Simulation summary

With PBE+D3, we obtain for a bismuth atom occupying a selenium lattice site (Bi<sub>Se</sub>) in tetragonal ZnSe [I-4m2, tetragonal] (-1% biaxial strain in the (001) plane, 1/16 doping) (remark: doubtful: it includes the strain energy of another functional's geometry) a substitution energy of 2.98 eV.

Calculations on Ag2CdSn [P21/m] with PET-MAD-S 1.6 (machine-learned potential) (remark: without LO-TO splitting) yield a highest optical phonon frequency at Γ of 149 cm^-1.

With GGA-PBEsol, we obtain for orthorhombic Hf<sub>2</sub>TiVN<sub>4</sub> [Cmmm, orthorhombic] an E<sub>f</sub> of -1.73 eV/atom.

Calculations on a nanosheet of SSe₄Sn₃Te with GGA-PBEsol (remark: doubtful: it includes the strain energy of another functional's geometry) yield a mixing energy relative to isostructural Sn<sub>3</sub>S<sub>2</sub>Se<sub>4</sub> and Sn<sub>3</sub>Te<sub>2</sub>Se<sub>4</sub> sheets of 12.78 meV atom⁻¹.

With r2SCAN+rVV10, we obtain for LiAg3O2 [Ibam] an E<sub>f</sub> of -0.67 eV/atom.

With GGA-PBE, we obtain for orthorhombic InGaAl₂N₄ [P222₁, No. 17] a lattice parameter a of 4.606 Å, a b lattice parameter of 9.141 Å and a c of 4.603 Å.

Calculations on monoclinic BaSr<sub>2</sub>Ca<sub>3</sub>Hg<sub>4</sub> [Pm, monoclinic] with GGA-PBEsol yield a mass density of 6.178 g/cc, a ⟨d<sub>NN</sub>⟩ of 3.263 Å, a lattice parameter a of 8.644 Å, a b lattice parameter of 4.395 Å, a c of 8.740 Å and a ∠(a, c) of the conventional cell of 90.25 °.

Calculations on CsCl-type IrAl(110) surface (t<sub>film</sub> = 10.6 Å) with GGA-PBE yield a density of states N(E) averaged over approximately E<sub>F</sub> ± 0.2 eV of 0.356 states/eV per atom.

With MACE-MPA-0+D3(BJ) (machine-learned potential), we obtain for a sheet of 4H-CdI2 [P63mc] (1 layer) a cleavage energy E<sub>cl</sub> of 0.22 J/m².

With GGA-PBEsol, we obtain for the (001) surface of rutile TiO2 [P42/mnm] (4.4 Å film) a surface energy of 2.12 J/m². As measured, TiO2 (rutile, P42/mnm) has a mean surface energy of 2.2 J/m² (surface enthalpy).

With GGA-PBEsol, we obtain for a silver atom occupying a platinum lattice site (Ag<sub>Pt</sub>) (next to 2 Au and 10 Pt) in orthorhombic Pt<sub>3</sub>Au [Cmmm, orthorhombic] (8.33% Ag-doped) a lattice parameter a of 5.555 Å, a b lattice parameter of 8.022 Å, a c of 2.792 Å, a ⟨d<sub>NN</sub>⟩ (dopant site, 12-fold coordination) of 2.813 Å and a relative change in volume per atom of 0.592 %.

Calculations on monoclinic Mo<sub>3</sub>S<sub>4</sub>SeTe [Cm, monoclinic] with PET-OMat-S+D3(BJ) (machine-learned potential) yield an E<sub>f</sub> of -0.83 eV/atom.

With GGA-PBEsol, we obtain for SnGeO4 [I-4m2] a mean atomic volume of 12.2 Å3/atom.

Calculations on Sc substituting for Y in La3YAs4 [I4/mmm] (1 in 4) with LDA yield a lattice parameter a of 5.979 Å, a c of 11.91 Å, a ⟨d<sub>NN</sub>⟩ (dopant site, 6-fold coordination) of 2.898 Å and a relative change in volume per atom of -0.744 %.

Calculations on a neutral phosphorus vacancy (V<sub>P</sub>) (site 1 of 3) in monoclinic InAlPAs [Pm, monoclinic] (vs. pure elements, 24 atoms/cell) with r²SCAN (remark: doubtful) yield a defect formation enthalpy ΔH<sub>f</sub> of 3.68 eV.

With GGA-PBE, we obtain for orthorhombic PdNiGe<sub>2</sub>(100) surface [Pmn2<sub>1</sub>, orthorhombic] (t<sub>film</sub> = 5.4 Å) a density of states N(E) averaged over approximately E<sub>F</sub> ± 0.2 eV of 0.456 states/eV per atom.